Simulation summary

compound & space group & case & method & remark & ΔEf [eV] \\
\hline
Sc4Pd2AgIn & No. 166 & neutral H interstitial (H_i), 32-atom cell, from the pure elements & GGA-PBEsol & - & -0.33 \\
CuBi3O6 & No. 10 & neutral Cu vacancy (V_Cu), 40-atom cell, from the pure elements & HSE & doubtful: it includes the strain energy of another functional's geometry & 3.34 \\
CoPdO3 & No. 148 & neutral antisite Co on the Pd sublattice (Co_Pd), 40-atom cell, from the pure elements & r2SCAN+rVV10 & doubtful: the cells may be in different spin or electronic states, so their differences needn't come from the stated change & -2.98 \\
MgScNO & No. 123 & neutral N vacancy (V_N), 32-atom cell, from the pure elements & r²SCAN & - & 4.77 \\
Hf3S2Se3Te & No. 8 & neutral antisite Te on the Se sublattice (Te_Se) (site 1 of 3), 27-atom cell, from the pure elements & r2SCAN+D3(BJ) & - & 0.91 \\
La6BiSb3Te2 & No. 2 & neutral Te vacancy (V_Te), 36-atom cell, from the pure elements & HSE & doubtful: it includes the strain energy of another functional's geometry & 4.45 \\
ordered HfS1.5Te0.5 & - & neutral S vacancy (V_S) (site 1 of 3) in a sheet, 36-atom cell, from the pure elements & GGA-PBEsol & - & 3.56 \\
Ti5TaSb2 & No. 115 & neutral antisite Ti on the Ta sublattice (Ti_Ta), 32-atom cell, from the pure elements & AM05 & doubtful: it includes the strain energy of another functional's geometry & -0.44 \\
Sb6S4Se2Te3 & - & neutral antisite S on the Se sublattice (S_Se) (3-fold site) in a sheet, 30-atom cell, from the pure elements & r²SCAN & doubtful: it includes the strain energy of another functional's geometry & 0.04 \\
MgHg3Se2Te2 & No. 25 & neutral antisite Te on the Hg sublattice (Te_Hg) (next to 4 Se), 32-atom cell, from the pure elements & PET-OMAD-S (machine-learned potential) & - & 1.38 \\
MgLaSn & No. 194 & neutral Mg vacancy (V_Mg), 36-atom cell, from the pure elements & r2SCAN+D3(BJ) & - & 0.46 \\
Mg5In & Cmmm & neutral Mg vacancy (site 3 of 3), 36-atom cell, In-rich & GAM & doubtful: it includes the strain energy of another functional's geometry & 1.67 \\
Hf2Zr5NbN8 & No. 10 & neutral antisite Zr on the Hf sublattice (Zr_Hf), 32-atom cell, from the pure elements & PET-OMat-S (machine-learned potential) & - & 0.02 \\
Sc3Rh2PdGa3 & No. 157 & neutral antisite Rh on the Ga sublattice (Rh_Ga), 27-atom cell, from the pure elements & optB88-vdW & doubtful: it includes the strain energy of another functional's geometry & 0.45 \\
NbPd6Cu & P4/mmm & neutral Cu-on-Nb antisite, 32-atom cell, from the pure elements & r2SCAN+D3(BJ) & - & 2.11 \\
ZrNb2MoN4 & P3m1 & neutral N interstitial, 32-atom cell, from the pure elements & AM05 & doubtful: it includes the strain energy of another functional's geometry & 2.76 \\
GaAl6P2As5 & No. 44 & neutral As vacancy (V_As) (site 1 of 5), 28-atom cell, from the pure elements & HSE & doubtful: it includes the strain energy of another functional's geometry & 4.19 \\
Pt6AuSn & P4/mmm & neutral B interstitial, 32-atom cell, from the pure elements & MS1 & doubtful: it includes the strain energy of another functional's geometry & -0.78 \\
HfPd3Ga2 & No. 164 & neutral Ga vacancy (V_Ga) (next to 6 Hf and 8 Pd), 36-atom cell, from the pure elements & HSE & doubtful: it includes the strain energy of another functional's geometry & 2.43 \\
ordered ZnS0.75Te0.25 & No. 8 & neutral Te vacancy (V_Te) (site 1 of 2), 32-atom cell, from the pure elements & MACE-MPA-0 (machine-learned potential) & - & 2.76 \\
Ag2ZnSnS2Te2 & No. 42 & neutral S vacancy (V_S), 32-atom cell, from the pure elements & r2SCAN+SOC & doubtful: it includes the strain energy of another functional's geometry & 1.81 \\
Si5C7 & No. 6 & neutral Si vacancy (V_Si) (site 4 of 5), 24-atom cell, Si-rich & HSE & doubtful: it includes the strain energy of another functional's geometry & 3.21 \\
ScCu9In2 & No. 12 & neutral H interstitial (H_i), 36-atom cell, from the pure elements & optB88-vdW & doubtful: it includes the strain energy of another functional's geometry & 0.13 \\
La3CdAlS7 & No. 173 & neutral interstitial Cd (Cd_i), 24-atom cell, from the pure elements & r2SCAN+SOC & doubtful: it includes the strain energy of another functional's geometry & 2.88 \\